Computed values

## nickel zirconium fluoride (NiZrF6) in Fm-3m, substitutional Al impurity at the Ni site (Al(Ni)), 1 out of 4
PBE results
net μ_spin per cell: 5 μ_B
largest atomic spin magnetic moment: 1.467 μ_B

## tetragonal strontium hafnate in I4/mcm, substitutional Bi impurity at the Sr site (Bi(Sr)), 1 out of 8
PBE results
net μ_spin per cell: 1 μ_B
largest atomic spin magnetic moment: 0.223 μ_B

## tungsten molybdenum sulfide (WMo2S6) in Cm, substitutional Fe impurity at the Mo site (Fe(Mo)) (site 2 of 2), 1 out of 6
PBE+D3(BJ) results
remark: doubtful
net μ_spin per cell: 1.923 μ_B

## LiF in Fm-3m, neutral F vacancy, 54-atom cell
PBEsol results
net μ_spin per cell: 1 μ_B
largest atomic spin magnetic moment: 0.035 μ_B